## YMgRh3Zn (R3m)
DFT (r2SCAN) results
B_0: 142 GPa

## Ca5YNi3O12 (C2)
DFT (r2SCAN) results
formation enthalpy: -2.38 eV/atom